DFT results

* LaYGeN2O2 (P3m1): LAK conduction-band effective mass 0.64 m₀
* C5H5NS3 (P-1, triclinic): rVV10 density 1.641 g/cm³, mean nearest-neighbour distance 1.300 Å, cell length a 6.264 Å, unit cell dimension b 6.534 Å, cell parameter along the c axis 9.105 Å, d_avg (S site to first-shell neighbours) 1.607 Å
* VCo4Ga3 (P4/mmm, tetragonal): PET-OMat-S (machine-learned potential) G_Hill 61.43 GPa, VRH Young's modulus 164.5 GPa, C11 207.3 GPa, C12 151.7 GPa, C13 150.6 GPa, C33 211.9 GPa
* MoWS2Te2 (P-6m2, hexagonal): LDA (remark: doubtful: it includes the strain energy of another functional's geometry) formation energy from the elements -0.58 eV/atom
* NiB4 (R-3m, rhombohedral), +1.6% biaxial strain in the (0001) plane, other dimensions held: r2SCAN computed VBM–CBM gap 0.00 eV
* Au4Cu3Hg (I4/mmm, tetragonal): HSE06 formation energy from the elements -0.05 eV/atom
* PtNi4 (I4/m), +0.8% biaxial strain in the (001) plane: v2-sregTM near-Fermi-level density of states (DOS, window half-width ≈ 0.2 eV) 1.288 states/eV per atom, spin polarization near EF -72.91 %, maximum local spin moment 0.708 Bohr magnetons
* Y2BiS2 (I4/mmm, tetragonal): HSE06 volume 28.4 Å3/atom